Compound	System	Functional	Remark	Formation energy with Fermi level at valence band top (charge -2) [eV]
ferroelectric lithium tantalate	Ca dopant on a Ta site (Ca_Ta), at the chemical-potential limit giving the lowest formation energy, Δμ(Ca) = -5.98 eV, Δμ(Ta) = -8.51 eV (elemental references)	r²SCAN with HSE06 band edges + a polaron self-interaction correction	not checked against measurements	8.74